Computed values

AgZn2GaSe4 in Pm by PET-OMat-S (machine-learned potential) => arithmetic mean of the Voigt and Reuss shear moduli 19.64 GPa, Young's modulus (Voigt–Reuss–Hill average) 52.10 GPa, ν_VRH 0.327, speed of sound (longitudinal, polycrystalline) 3.832 km/s, isotropic aggregate VS 1.944 km/s, Debye temperature ΘD from the average sound velocity 222.0 K
tetragonal intermetallic Fe9Co2Mn in P4/mmm, tetragonal by MEAM (force field) => arithmetic mean of the Voigt and Reuss shear moduli 78.89 GPa, Young's modulus (Voigt–Reuss–Hill average) 207.2 GPa, elastic constant C11 330.4 GPa, elastic constant C12 69.02 GPa, elastic constant C13 155.4 GPa, elastic constant C33 244.3 GPa
rhombohedral intermetallic Ba2AgAl in R3m, rhombohedral by PET-OMat-S (machine-learned potential) => arithmetic mean of the Voigt and Reuss shear moduli 7.86 GPa, Young's modulus (Voigt–Reuss–Hill average) 21.12 GPa, elastic constant C11 33.25 GPa, elastic constant C12 19.61 GPa, elastic constant C13 15.82 GPa, elastic constant C33 33.81 GPa
rhombohedral ordered Ga0.875Al0.125P0.5As0.5 in R3m, rhombohedral by SevenNet-l3i5 (machine-learned potential) => arithmetic mean of the Voigt and Reuss shear moduli 34.38 GPa, Young's modulus (Voigt–Reuss–Hill average) 87.76 GPa, elastic constant C11 119.3 GPa, elastic constant C12 44.72 GPa, elastic constant C13 34.30 GPa, elastic constant C33 123.7 GPa
rhombohedral Sc8AsP3S4 in R-3m, rhombohedral by PET-OMAD-S (machine-learned potential) => arithmetic mean of the Voigt and Reuss shear moduli 61.46 GPa, Young's modulus (Voigt–Reuss–Hill average) 152.9 GPa, elastic constant C11 177.0 GPa, elastic constant C12 50.72 GPa, elastic constant C13 71.45 GPa, elastic constant C33 153.5 GPa
tetragonal Cd2SeO in P-4m2, tetragonal by PBEsol => arithmetic mean of the Voigt and Reuss shear moduli 13.73 GPa, Young's modulus (Voigt–Reuss–Hill average) 38.66 GPa, elastic constant C11 107.9 GPa, elastic constant C12 75.66 GPa, elastic constant C13 63.60 GPa, elastic constant C33 63.76 GPa
VS in I41md, on the lattice of NbS by MACE-MPA-0 (machine-learned potential) => arithmetic mean of the Voigt and Reuss shear moduli 38.61 GPa, Young's modulus (Voigt–Reuss–Hill average) 82.82 GPa, elastic constant C11 106.2 GPa, elastic constant C12 -4.44 GPa, elastic constant C13 -0.28 GPa, elastic constant C33 88.89 GPa
YNiMn in Pmma by MACE-MPA-0 (machine-learned potential) (remark: doubtful: it relaxed to a cell whose proportions differ from the given one's by over 8%) => arithmetic mean of the Voigt and Reuss shear moduli 35.15 GPa, Young's modulus (Voigt–Reuss–Hill average) 92.57 GPa, ν_VRH 0.317, speed of sound (longitudinal, polycrystalline) 4.567 km/s, isotropic aggregate VS 2.365 km/s, Debye temperature ΘD from the average sound velocity 301.6 K
hexagonal HfV6P4 (hafnium vanadium phosphide) in P-6m2, hexagonal, in the unit cell of HfCr6P4 by MACE-MPA-0 (machine-learned potential) => arithmetic mean of the Voigt and Reuss shear moduli 117.4 GPa, Young's modulus (Voigt–Reuss–Hill average) 314.7 GPa, elastic constant C11 483.6 GPa, elastic constant C12 295.6 GPa, elastic constant C13 253.6 GPa, elastic constant C33 415.1 GPa
La3CuSnS7 in P63 by PBEsol => arithmetic mean of the Voigt and Reuss shear moduli 31.79 GPa, Young's modulus (Voigt–Reuss–Hill average) 81.56 GPa, elastic constant C11 111.0 GPa, elastic constant C12 36.37 GPa, elastic constant C13 46.87 GPa
trigonal Zn2PbCaO2S2 in P3m1, trigonal, in the unit cell of SrPbZn2O2S2 by rev-vdW-DF2 => arithmetic mean of the Voigt and Reuss shear moduli 26.92 GPa, Young's modulus (Voigt–Reuss–Hill average) 69.29 GPa, elastic constant C11 100.2 GPa, elastic constant C12 37.51 GPa, elastic constant C13 33.19 GPa
tetragonal intermetallic FeRhAl2 in P4/mmm, tetragonal by SevenNet-0 (machine-learned potential) => arithmetic mean of the Voigt and Reuss shear moduli 53.40 GPa, Young's modulus (Voigt–Reuss–Hill average) 143.0 GPa, elastic constant C11 164.9 GPa, elastic constant C12 121.2 GPa, elastic constant C13 142.3 GPa, elastic constant C33 226.3 GPa
rhombohedral Pb2ZnSnS4 (lead zinc tin sulfide) in R-3m, rhombohedral by PET-OMAD-S (machine-learned potential) => arithmetic mean of the Voigt and Reuss shear moduli 12.28 GPa, Young's modulus (Voigt–Reuss–Hill average) 34.58 GPa, elastic constant C11 66.64 GPa, elastic constant C12 60.16 GPa, elastic constant C13 54.02 GPa, elastic constant C33 99.05 GPa
Co4Al3 in I4/mmm by PET-OMat-S (machine-learned potential) => arithmetic mean of the Voigt and Reuss shear moduli 72.60 GPa, Young's modulus (Voigt–Reuss–Hill average) 186.4 GPa, elastic constant C11 190.2 GPa, elastic constant C12 131.8 GPa, elastic constant C13 120.8 GPa, elastic constant C33 169.1 GPa
CaMg2Au2 in I4/mmm by MACE-MPA-0 (machine-learned potential) => arithmetic mean of the Voigt and Reuss shear moduli 13.99 GPa, Young's modulus (Voigt–Reuss–Hill average) 38.32 GPa, elastic constant C11 54.23 GPa, elastic constant C12 44.46 GPa, elastic constant C13 40.44 GPa, elastic constant C33 89.49 GPa
tetragonal intermetallic Nb5Cu3 in P4/mmm, tetragonal by PET-OMAD-S (machine-learned potential) => arithmetic mean of the Voigt and Reuss shear moduli 33.19 GPa, Young's modulus (Voigt–Reuss–Hill average) 93.30 GPa, elastic constant C11 248.3 GPa, elastic constant C12 127.1 GPa, elastic constant C13 116.8 GPa, elastic constant C33 263.1 GPa
hexagonal Ag3Dy3Si2Ge in P-62m, hexagonal by PET-OMat-S (machine-learned potential) => arithmetic mean of the Voigt and Reuss shear moduli 47.95 GPa, Young's modulus (Voigt–Reuss–Hill average) 121.2 GPa, elastic constant C11 137.4 GPa, elastic constant C12 44.96 GPa, elastic constant C13 68.68 GPa, elastic constant C33 134.6 GPa
tetragonal Al4NPAs2 in P-4m2, tetragonal by r2SCAN => arithmetic mean of the Voigt and Reuss shear moduli 55.51 GPa, Young's modulus (Voigt–Reuss–Hill average) 140.0 GPa, elastic constant C11 187.2 GPa, elastic constant C12 47.39 GPa, elastic constant C13 71.63 GPa
tetragonal intermetallic RhPdIn2 in P4/mmm, tetragonal, ordered, space group P4/mmm, 67% unlike pairs by MACE-MPA-0 (machine-learned potential) (remark: doubtful: it relaxed to a cell whose proportions differ from the given one's by over 8%) => arithmetic mean of the Voigt and Reuss shear moduli 26.86 GPa, Young's modulus (Voigt–Reuss–Hill average) 75.04 GPa, highest zone-center phonon frequency of the computed cell 173.1 cm-1, energy difference ΔE with respect to the Fm-3m ordered configuration -7.741 meV per atom, ν_VRH 0.397
rhombohedral Zr6GaN (zirconium gallium nitride) in R-3, rhombohedral by MACE-MPA-0 (machine-learned potential) => arithmetic mean of the Voigt and Reuss shear moduli 30.60 GPa, Young's modulus (Voigt–Reuss–Hill average) 83.97 GPa, elastic constant C11 158.7 GPa, elastic constant C12 85.11 GPa, elastic constant C13 74.18 GPa, elastic constant C33 202.4 GPa
cubic CaLa2O4 (calcium lanthanum oxide) in Fd-3m, cubic by r2SCAN => arithmetic mean of the Voigt and Reuss shear moduli 36.62 GPa, Young's modulus (Voigt–Reuss–Hill average) 97.53 GPa, elastic constant C11 137.6 GPa, elastic constant C12 76.10 GPa, elastic constant C44 41.15 GPa
rhombohedral CoIn2PbO6 (cobalt indium lead oxide) in R3, rhombohedral by CHGNet 0.3.0 (machine-learned potential) => arithmetic mean of the Voigt and Reuss shear moduli 37.65 GPa, Young's modulus (Voigt–Reuss–Hill average) 101.2 GPa, elastic constant C11 183.5 GPa, elastic constant C12 103.3 GPa, elastic constant C13 73.98 GPa, elastic constant C33 128.2 GPa
cubic intermetallic TiRhCu4 in F-43m, cubic by SevenNet-l3i5 (machine-learned potential) => arithmetic mean of the Voigt and Reuss shear moduli 61.77 GPa, Young's modulus (Voigt–Reuss–Hill average) 167.5 GPa, elastic constant C11 278.1 GPa, elastic constant C12 151.0 GPa, elastic constant C44 60.63 GPa, ν_VRH 0.356
tetragonal intermetallic MgMnRu4Ga2 in P4/mmm, tetragonal by PET-OMat-S (machine-learned potential) => arithmetic mean of the Voigt and Reuss shear moduli 84.87 GPa, Young's modulus (Voigt–Reuss–Hill average) 221.1 GPa, elastic constant C11 326.5 GPa, elastic constant C12 92.79 GPa, elastic constant C13 149.2 GPa, elastic constant C33 245.3 GPa
hexagonal SrCuGe (strontium copper germanide) in P63/mmc, hexagonal by PET-OMAD-S (machine-learned potential) => arithmetic mean of the Voigt and Reuss shear moduli 25.13 GPa, Young's modulus (Voigt–Reuss–Hill average) 65.48 GPa, elastic constant C11 106.1 GPa, elastic constant C12 64.49 GPa, elastic constant C13 29.03 GPa, elastic constant C33 68.63 GPa
tetragonal TiCo2Ce2GeH2 in P4mm, tetragonal by SevenNet-l3i5 (machine-learned potential) => arithmetic mean of the Voigt and Reuss shear moduli 22.95 GPa, Young's modulus (Voigt–Reuss–Hill average) 62.72 GPa, elastic constant C11 129.5 GPa, elastic constant C12 62.49 GPa, elastic constant C13 59.73 GPa, elastic constant C33 92.45 GPa
tetragonal intermetallic Mg2GdAg in I4/mmm, tetragonal by MACE-MPA-0 (machine-learned potential) => arithmetic mean of the Voigt and Reuss shear moduli 22.33 GPa, Young's modulus (Voigt–Reuss–Hill average) 58.31 GPa, ν_VRH 0.306, speed of sound (longitudinal, polycrystalline) 3.717 km/s, isotropic aggregate VS 1.967 km/s, Debye temperature ΘD from the average sound velocity 231.6 K
hexagonal ordered MgW0.5Mo0.5N2 in P-6m2, hexagonal by SevenNet-0 (machine-learned potential) => arithmetic mean of the Voigt and Reuss shear moduli 74.79 GPa, Young's modulus (Voigt–Reuss–Hill average) 205.3 GPa, elastic constant C11 393.5 GPa, elastic constant C12 232.3 GPa, elastic constant C13 180.8 GPa, elastic constant C33 437.4 GPa
cubic LiCs2SbCl6 in Fm-3m, cubic by PBEsol => arithmetic mean of the Voigt and Reuss shear moduli 12.39 GPa, Young's modulus (Voigt–Reuss–Hill average) 31.62 GPa, elastic constant C11 39.42 GPa, elastic constant C12 15.49 GPa, elastic constant C44 12.69 GPa
trigonal TiPt4SSe9 in P3m1, trigonal by rVV10 => arithmetic mean of the Voigt and Reuss shear moduli 26.51 GPa, Young's modulus (Voigt–Reuss–Hill average) 67.24 GPa, elastic constant C11 141.3 GPa, elastic constant C12 47.88 GPa, elastic constant C13 29.53 GPa, elastic constant C33 38.31 GPa
orthorhombic HfTe5 (hafnium pentatelluride) in Cmcm, orthorhombic by r2SCAN+rVV10 => arithmetic mean of the Voigt and Reuss shear moduli 12.12 GPa, Young's modulus (Voigt–Reuss–Hill average) 31.28 GPa, ν_VRH 0.290
hexagonal intermetallic Cr6CoNi in P-6m2, hexagonal by MEAM (force field) => arithmetic mean of the Voigt and Reuss shear moduli 38.09 GPa, Young's modulus (Voigt–Reuss–Hill average) 107.0 GPa, elastic constant C11 253.8 GPa, elastic constant C12 173.0 GPa, elastic constant C13 141.0 GPa, elastic constant C33 278.1 GPa